Q: What does HISS give for a (10$\bar{1}$0)-oriented Co$_5$Pd surface (P$\bar{3}$m1, #164) (t$_{film}$ = 4.4 Å) (remark: doubtful: the cells may be in different spin or electronic states, so their differences needn't come from the stated change)?
A: The work function is 4.33 eV.

Task: estimate the MVS result for the (311) surface of Te (Pm-3m) (10.5 Å film).
Answer: work function 5.11 eV
Measurements on Te (P3121) find a work function of 4.98 eV.

Q: What does r²SCAN give for a neutral Se vacancy (site 3 of 7) in a sheet of Hf2Ti2Se7Te (36-atom cell)?
A: The work function is 5.06 eV.

Q: What does PBEsol give for a (0001)-oriented BaPb$_3$ surface (R$\bar{3}$m, #166) (t$_{film}$ = 5.7 Å)?
A: The work function is 2.73 eV.